Co₅Si₆ [Immm] by r2SCAN+rVV10 -> V/N 10.9 A^3/atom
Cu₃Sn [I4/mmm] by AM05 -> formation energy from the elements 0.04 eV per atom [experiment: Cu3Sn (ε): formation enthalpy = -30 kJ/mol, or -0.0777 eV/atom]
LiAgB₂S₄ [I-4], +2.25% [110]/[001] shear strain by DFT-r2SCAN (remark: doubtful) -> directionally averaged hole effective mass (harmonic mean) 1.076 m_0
Ta₄MoFe₃ [I4/mmm] by MACE-MPA-0 (machine-learned potential) -> V/N 15.1 A^3/atom
Cr₃Ge [Fm-3m], (111) biaxial strain, ε = +1% by TASK -> mean density of states in a window of roughly ±0.2 eV centred on E_F 0.722 states/eV per atom, mean Fermi velocity ⟨v_F⟩ 3.024 10⁵ m/s, spin polarization around the Fermi energy 25.97 %, highest spin moment of any atom 3.287 μB
Ag8Li [P-3m1], -1.5% uniaxial strain along [0001] by DFT-r2SCAN -> average Poisson strain 0.401 %
PbNi₂F₆ [P-31m] by r2SCAN+rVV10 -> directionally averaged hole effective mass (harmonic mean) 2.337 m_0, highest spin moment of any atom 1.751 μB
FeTi2Si2 [P4/mbm], on the lattice of FeTi2Ge2 by DFT-PBEsol -> average nearest-neighbour interatomic distance 2.449 Å, mean bond length between the Si site and its 9 nearest neighbours 2.557 Å
PtAgF6 [R-3], started as P-1 by DFT-r2SCAN -> calculated density 6.365 g/cm³, average nearest-neighbour interatomic distance 1.977 Å, unit-cell parameter a 5.066 Å, c lattice constant 14.68 Å, minimum nearest-neighbour distance for Pt 1.935 Å
Sc2IrNi2Pt [P1] by HSE12s (remark: doubtful: it includes the strain energy of another functional's geometry) -> total-energy difference E − E(ordered C2/m) 27.02 meV per atom
TiVPd4 [C2/m] by MACE-MPA-0 (machine-learned potential) -> bulk modulus B 159 GPa
AlInSe₃ [R3m] by PET-OMAD-S+D3(BJ) (machine-learned potential) -> shear modulus (VRH average) 9.76 GPa, VRH Young's modulus 27.38 GPa, stiffness matrix element C11 81.39 GPa, stiffness matrix element C12 48.64 GPa, stiffness matrix element C13 23.99 GPa, stiffness matrix element C33 69.96 GPa
Y₂TiIrSi₂ [P-4m2] by DFT-PBEsol -> mean density of states in a window of roughly ±0.2 eV centred on E_F 0.901 states/eV per atom, spin polarization around the Fermi energy -3.03 %, highest spin moment of any atom 0.181 μB
BeHgGeSe₄ [I-4] by PET-OMAD-S (machine-learned potential) -> stiffness matrix element C44 33.27 GPa, Hill-averaged Poisson ratio 0.264, longitudinal sound speed in the polycrystalline material 3.502 km/s, polycrystalline transverse sound velocity 1.984 km/s, elastic Debye temperature θ_D 229.5 K
chalcopyrite zinc tin diarsenide, +1.6% axial strain in the [110] direction by DFT-r2SCAN -> E_strain 1.803 meV per atom, uniaxial stress σ (positive in tension) 1.454 GPa
Nb₂Ir₃Co₃ [P-6m2], lattice fixed to that of Mo₂Ir₃Co₃ by DFT-PBEsol -> calculated bandgap 0.00 eV
Lu₂In₂SeS₅ [Cm] by r2SCAN+D3(BJ) -> effective mass of electrons 0.22 m_0
Sc8AsP5Te2 [Immm] by DFT-HSE06 -> calculated bandgap 0.00 eV
MgCdZn4Te6 [Cm] by DFT-HSE06 -> V/N 30.8 A^3/atom
Na₂MgZrSeS₃ [C2/m], C2/m ordering, 44% unlike pairs by WC (remark: doubtful: it includes the strain energy of another functional's geometry) -> total-energy difference E − E(ordered Pm) 0.246 meV per atom
SrMg₂Ir₄Si₄ [I-42m], at p = 7.5 GPa by MS0 -> mean density of states in a window of roughly ±0.4 eV centred on E_F 0.374 states/eV per atom
Ni₂PdSn₄ [R-3m] by DFT-r2SCAN -> formation energy from the elements -0.27 eV per atom
In3Ga3AsSb5 [Pmm2] by DFT-PBEsol -> reflectance at 589 nm 77.33 %, 589 nm refractive index 2.528, imaginary refractive index (589 nm) 5.672, imaginary refractive index (193 nm) 2.346
Cu3Au-type PtCu₃ by WC -> mean density of states in a window of roughly ±0.2 eV centred on E_F 0.485 states/eV per atom
CsMnBr3 [P63/mmc], +1% biaxial strain in the (0001) plane by HISS (remark: not the ground state) -> net magnetization 1.00 μB per atom
double perovskite Ca₂LaNbO₆, uniaxial strain ∥ [001]: +1%, transverse dimensions constant by DFT-PBEsol -> effective mass of electrons 1.12 m_0
CsHgBr₃ [Pm-3m] by optB88-vdW -> formation energy from the elements -1.50 eV per atom
RuCoCuAl [P4mm], +2.25% [001]/[110] shear strain by DFT-PBEsol -> net magnetization 0.40 μB per atom
Li2MgI4 [Cmmm] by DFT-PBEsol -> effective mass of electrons 0.42 m_0
Hf3Cr2In3 [Immm], spins alternating (110) planes by DFT-HSE06 -> mean density of states in a window of roughly ±0.4 eV centred on E_F 0.492 states/eV per atom, highest spin moment of any atom 3.507 μB
TaMo3Rh2Co2 [Fmm2] by DFT-r2SCAN -> unit-cell parameter a 5.428 Å, b 7.570 Å, c lattice constant 10.83 Å, calculated density 11.82 g/cm³, average nearest-neighbour interatomic distance 2.627 Å
CrBiS4, sheet by DFT-PBEsol -> mean density of states in a window of roughly ±0.4 eV centred on E_F 0.608 states/eV per atom, spin polarization around the Fermi energy 37.69 %, highest spin moment of any atom 2.147 μB